Sr2MgGa (Fm-3m) by r2SCAN meta-GGA (remark: metallic, and in good metals electrons carry most of the heat) → Pugh ratio (K/G) 1.49, longitudinal elastic wave velocity (vl) 3.79 km s⁻¹, sound velocity vT (shear mode) 2.25 km s⁻¹, average sound velocity 2.50 km s⁻¹, θD 234 K, theoretical minimum κL 0.46 W/m-K
Ba2AgAu3 (Fmmm) by r2SCAN meta-GGA (remark: metallic, and in good metals electrons carry most of the heat) → Pugh ratio (K/G) 2.60, longitudinal elastic wave velocity (vl) 2.77 km s⁻¹, sound velocity vT (shear mode) 1.40 km s⁻¹, average sound velocity 1.56 km s⁻¹, θD 152 K, theoretical minimum κL 0.33 W/m-K
AgZn6Al (P4/mmm) by r2SCAN meta-GGA (remark: metallic, and in good metals electrons carry most of the heat) → Pugh ratio (K/G) 3.32, longitudinal elastic wave velocity (vl) 4.18 km s⁻¹, sound velocity vT (shear mode) 1.94 km s⁻¹, average sound velocity 2.18 km s⁻¹, θD 264 K, theoretical minimum κL 0.74 W/m-K
La2CuAu4Ga3 (P-4m2) by r2SCAN meta-GGA (remark: metallic, and in good metals electrons carry most of the heat) → Pugh ratio (K/G) 4.55, longitudinal elastic wave velocity (vl) 3.50 km s⁻¹, sound velocity vT (shear mode) 1.44 km s⁻¹, average sound velocity 1.63 km s⁻¹, θD 177 K, theoretical minimum κL 0.47 W/m-K
ErRh3Si2 (Imma) by r2SCAN meta-GGA (remark: metallic, and in good metals electrons carry most of the heat) → Pugh ratio (K/G) 1.83, longitudinal elastic wave velocity (vl) 5.87 km s⁻¹, sound velocity vT (shear mode) 3.30 km s⁻¹, average sound velocity 3.67 km s⁻¹, θD 438 K, theoretical minimum κL 1.1 W/m-K
CaNi2Sn2 (C2/m) by r2SCAN meta-GGA (remark: metallic, and in good metals electrons carry most of the heat) → Pugh ratio (K/G) 3.84, longitudinal elastic wave velocity (vl) 3.98 km s⁻¹, sound velocity vT (shear mode) 1.75 km s⁻¹, average sound velocity 1.98 km s⁻¹, θD 216 K, theoretical minimum κL 0.56 W/m-K
Mg2Cu2Ga (Immm) by r2SCAN meta-GGA (remark: metallic, and in good metals electrons carry most of the heat) → Pugh ratio (K/G) 2.01, longitudinal elastic wave velocity (vl) 5.13 km s⁻¹, sound velocity vT (shear mode) 2.80 km s⁻¹, average sound velocity 3.13 km s⁻¹, θD 369 K, theoretical minimum κL 0.94 W/m-K
Ba2CaSeO6 (Fm-3m) by r2SCAN meta-GGA → Pugh ratio (K/G) 1.64, longitudinal elastic wave velocity (vl) 6.16 km s⁻¹, sound velocity vT (shear mode) 3.57 km s⁻¹, average sound velocity 3.96 km s⁻¹, θD 492 K, theoretical minimum κL 1.3 W/m-K
CrTiTaO6 (P4_2nm) by r2SCAN+U → Pugh ratio (K/G) 2.06, longitudinal elastic wave velocity (vl) 7.74 km s⁻¹, sound velocity vT (shear mode) 4.20 km s⁻¹, average sound velocity 4.69 km s⁻¹, θD 633 K, theoretical minimum κL 1.8 W/m-K
K3TaS4 (Pnma) by r2SCAN+rVV10 → Pugh ratio (K/G) 2.24, longitudinal elastic wave velocity (vl) 3.33 km s⁻¹, sound velocity vT (shear mode) 1.76 km s⁻¹, average sound velocity 1.97 km s⁻¹, θD 192 K, theoretical minimum κL 0.41 W/m-K
RbLuO2 (R-3m) by r2SCAN meta-GGA → Pugh ratio (K/G) 1.63, longitudinal elastic wave velocity (vl) 4.79 km s⁻¹, sound velocity vT (shear mode) 2.78 km s⁻¹, average sound velocity 3.08 km s⁻¹, θD 362 K, theoretical minimum κL 0.90 W/m-K
BaYF5 (P4/mmm) by r2SCAN meta-GGA → Pugh ratio (K/G) 1.90, longitudinal elastic wave velocity (vl) 5.48 km s⁻¹, sound velocity vT (shear mode) 3.05 km s⁻¹, average sound velocity 3.40 km s⁻¹, θD 419 K, theoretical minimum κL 1.1 W/m-K